DFT results

SevenNet-l3i5 (machine-learned potential) predicts that rhombohedral Gd6TeO12 in R-3, rhombohedral has a single-crystal elastic constant C44 of 65.16 GPa, a Voigt-Reuss-Hill Poisson ratio ν_VRH of 0.304, an isotropic aggregate V_P of 5.355 km s⁻¹, a transverse wave speed c_T in a polycrystalline solid of 2.844 km s⁻¹ and a Debye temperature from elastic constants of 387.8 K.